First-principles data

Compound & Case & Method & Remark & Result \\
\hline
hydroxylated monoclinic HfO2(001), with 7.6 bridging OH per nm², then modified (OH replaced by Br: 5.7 per nm²) & recoil ejection of HfBr from the surface, kick along the outward normal to the group HfBr as a whole with ligands that it shared with its neighbours, which has 4 Hf-O, 1 Hf-Br and 1 Br-Hf bonds to the surface and whose Hf lies 2.67 Å below the highest atom, 1.06 nm² cell at 0 K, one trajectory after a recoil of 15.82 eV, the departing fragment being the kicked atoms with any ligands that hung on them, less any that have broken away & r2SCAN molecular dynamics & may be off, as the trajectory didn't conserve energy well & force pulling the departing fragment back (at 167.8 fs) 1.21 eV/Å; force pulling the departing fragment back (at 214.3 fs) 1.43 eV/Å; force pulling the departing fragment back (at 274.3 fs) -1.13 eV/Å; force pulling the departing fragment back (at 332.8 fs) 2.38 eV/Å; force pulling the departing fragment back (at 424.3 fs) -3.04 eV/Å; force pulling the departing fragment back (at 487.3 fs) 2.42 eV/Å \\
Si(111), with one H on each top Si atom, then modified (added HF: 1.7 per nm²) & recoil ejection of Si from the surface, kick along the outward normal to the Si atom and not to its ligands, which has 1 Si-Si, 2 Si-F and 1 Si-H bonds to the surface or its ligands and lies 0.65 Å below the highest atom, 1.15 nm² cell at 0 K, one trajectory after a recoil of 5.19 eV, the departing fragment being the kicked atoms with any ligands that hung on them, less any that have broken away & r2SCAN molecular dynamics & may be off, as the trajectory didn't conserve energy well & force pulling the departing fragment back (at 21.96 fs) 1.48 eV/Å; force pulling the departing fragment back (at 49.67 fs) 0.58 eV/Å; force pulling the departing fragment back (at 81.43 fs) 0.43 eV/Å; force pulling the departing fragment back (at 118 fs) 0.54 eV/Å \\
initially bare W(110), then modified (added H: 10.6 per nm²) & recoil ejection of WH from the surface, kick along the outward normal to the group WH as a whole with ligands that it shared with its neighbours, which has 10 W-W, 2 W-H and 2 H-W bonds to the surface and whose W lies 1.06 Å below the highest atom, 0.85 nm² cell at 0 K, one trajectory after a recoil of 11.46 eV, the departing fragment being the kicked atoms with any ligands that hung on them, less any that have broken away & r2SCAN molecular dynamics & - & force pulling the departing fragment back (at 170.28 fs) 0.32 eV/Å; force pulling the departing fragment back (at 222.61 fs) 0.49 eV/Å; force pulling the departing fragment back (at 281.18 fs) 0.21 eV/Å \\
OH-terminated a-SiO$_{2}$, reconstructed, then dosed with HCl at 2.8 nm⁻² & recoil ejection of Cl from the surface, kick along the outward normal to the Cl atom, which has no covalent bonds to the surface and lies 0.25 Å below the highest atom, 1.45 nm² cell at 0 K, one trajectory after a recoil of 1.915 eV, the departing fragment being the kicked atoms with any ligands that hung on them, less any that have broken away & r2SCAN molecular dynamics & may be off, as the trajectory didn't conserve energy well; a learned potential made the glass & force pulling the departing fragment back (at 16.3 fs) 0.81 eV/Å; force pulling the departing fragment back (at 34.3 fs) 0.87 eV/Å; force pulling the departing fragment back (at 55.3 fs) 1.13 eV/Å; force pulling the departing fragment back (at 88.3 fs) -1.22 eV/Å; force pulling the departing fragment back (at 119.8 fs) 0.59 eV/Å; force pulling the departing fragment back (at 149.8 fs) 0.71 eV/Å \\